Calculated properties

Cd2HfZrO6 (P4/mmm); SevenNet-0 (machine-learned potential); lowest zone-center optical phonon frequency (negative if imaginary) -294.8 1/cm
titanium dioxide-II (Pbcn); PBEsol; lowest zone-center optical phonon frequency (negative if imaginary) 145.1 1/cm
Li2ZnOSe (P4/mmm), -1.2% uniaxial strain along [100]; MACE-MPA-0 (machine-learned potential); lowest zone-center optical phonon frequency (negative if imaginary) -87.43 1/cm
BaB12Si (P4/mmm); SevenNet-l3i5 (machine-learned potential); lowest zone-center optical phonon frequency (negative if imaginary) -250.5 1/cm
B2NP (R3m), -0.8% biaxial strain in the (0001) plane; PET-OMAD-S (machine-learned potential); lowest zone-center optical phonon frequency (negative if imaginary) 285.3 1/cm
wurtzite boron phosphide, +0.5% biaxial strain in the (0001) plane; GFN1-xTB (tight binding); lowest zone-center optical phonon frequency (negative if imaginary) 191.5 1/cm
Al2NP (P-4m2); PET-OMAD-S (machine-learned potential); lowest zone-center optical phonon frequency (negative if imaginary) 211.9 1/cm
Ga5ScN6 (Cm); PET-MAD-S 1.6 (machine-learned potential); lowest zone-center optical phonon frequency (negative if imaginary) 115.4 1/cm
titanium nitride, +2% biaxial strain in the (001) plane, other dimensions held; MEAM (force field); lowest zone-center optical phonon frequency (negative if imaginary) 425.7 1/cm
wurtzite cadmium sulfide, +2% biaxial strain in the (10-10) plane, other dimensions held; Stillinger-Weber (force field); lowest zone-center optical phonon frequency (negative if imaginary) 93.79 1/cm
Mg2Zn2SSe3 (P3m1), -0.5% biaxial strain in the (0001) plane; PBEsol; lowest zone-center optical phonon frequency (negative if imaginary) 39.55 1/cm; mean clamped-ion dielectric constant 5.703; n_avg (long-wavelength limit, mean over directions) 2.388
In3P2Sb (I-4m2), on the lattice of In3As2Sb; MACE-MPA-0 (machine-learned potential); lowest zone-center optical phonon frequency (negative if imaginary) 55.81 1/cm
theta-tantalum nitride, +1.2% biaxial strain in the (0001) plane; PBEsol; lowest zone-center optical phonon frequency (negative if imaginary) 518.1 1/cm
LuGa3 (Pm-3m); PBEsol; lowest zone-center optical phonon frequency (negative if imaginary) 98.34 1/cm
ScTaC2 (R-3m), +1.6% biaxial strain in the (0001) plane, other dimensions held; PBEsol; lowest zone-center optical phonon frequency (negative if imaginary) 179.2 1/cm
Li2PdGa (F-43m); PBEsol; lowest zone-center optical phonon frequency (negative if imaginary) 159.3 1/cm
K2PtBr4 (P4/mmm), +1.6% biaxial strain in the (001) plane; PBE; lowest zone-center optical phonon frequency (negative if imaginary) 41.44 1/cm
NaAsF4 (R-3m); PET-MAD-S 1.6 (machine-learned potential); lowest zone-center optical phonon frequency (negative if imaginary) -250.9 1/cm
Ni4CuIn5 (P4/m); SevenNet-0 (machine-learned potential); lowest zone-center optical phonon frequency (negative if imaginary) 45.33 1/cm
ordered Al0.5Ga0.5N (P3m1); r2SCAN; lowest zone-center optical phonon frequency (negative if imaginary) 191.3 1/cm
In4TeSeS2 (P3m1); MACE-MPA-0+D3(BJ) (machine-learned potential); lowest zone-center optical phonon frequency (negative if imaginary) 15.10 1/cm
CoCuAl2 (P4/mmm); EAM (force field); lowest zone-center optical phonon frequency (negative if imaginary) -53.83 1/cm
C15 CaPt2 (Fd-3m); CHGNet 0.3.0 (machine-learned potential); lowest zone-center optical phonon frequency (negative if imaginary) 38.58 1/cm
ordered Ga0.5Al0.5Sb (P-4m2), +3% uniaxial strain along [110]; PET-OMat-S (machine-learned potential); lowest zone-center optical phonon frequency (negative if imaginary) 55.39 1/cm
SrInAl2As (P3m1); MACE-MPA-0 (machine-learned potential); lowest zone-center optical phonon frequency (negative if imaginary) 48.48 1/cm
Zr4CrC2N3 (I4/mmm); SevenNet-0 (machine-learned potential); lowest zone-center optical phonon frequency (negative if imaginary) -235.5 1/cm
CdI2-type hafnium ditelluride; LDA; lowest zone-center optical phonon frequency (negative if imaginary) 105.8 1/cm
Cu2AlGaS4 (I-4), -1% biaxial strain in the (001) plane; PBE; lowest zone-center optical phonon frequency (negative if imaginary) 80.09 1/cm
ordered Hf0.5Zr0.5N (P4/mmm), +3% biaxial strain in the (001) plane; PBE; lowest zone-center optical phonon frequency (negative if imaginary) 156.3 1/cm
InGa3Se2S2 (P3m1), -3% uniaxial strain along [1-100]; MACE-MPA-0+D3(BJ) (machine-learned potential); lowest zone-center optical phonon frequency (negative if imaginary) 22.94 1/cm
ordered AlP0.5As0.5 (R3m), on the lattice of Ga2PAs; MACE-MPA-0 (machine-learned potential); lowest zone-center optical phonon frequency (negative if imaginary) 97.26 1/cm
AsSbSTe2 (R3m), at 4 GPa; LDA; lowest zone-center optical phonon frequency (negative if imaginary) 64.61 1/cm